[r2SCAN] Si vacancy near the heterointerface of Si0.5Ge0.5 coherently grown on Si(001), 2.0 Å into the Si from interface 1, at a site bonded to 4 Si (remark: one site in one model; one charge is only metastable; a nearby site is lower; a lower state of another sort isn't counted; the same calculation in HSE06 missed its lab check): ε(+2/+1) − E_VBM, Si0.5Ge0.5 = -0.45 eV, ε(+2/0) − E_VBM, Si0.5Ge0.5 = -0.44 eV, ε(+1/0) − E_VBM, Si0.5Ge0.5 = -0.44 eV